First-principles data

crystal & symmetry & functional & calculated E$_{CBM}$ − E$_{VBM}$ over the mesh k-points only (may exceed the true E$_{g}$, taken as 0 if below 0.1 eV) [eV] \\
\hline
Cr$_{3}$Cu$_{2}$NbO$_{8}$ & P6$_{3}$mc, hexagonal & r2SCAN & 0.74 \\
Li$_{5}$O$_{16}$V$_{8}$ & P$\bar{1}$, triclinic & r2SCAN & 0.33 \\
Fe$_{2}$MnO$_{5}$ & Cmcm, orthorhombic & PBE+U & 0.40 \\
Tl6CoO4 & P42/nmc & r2SCAN & 0.00 \\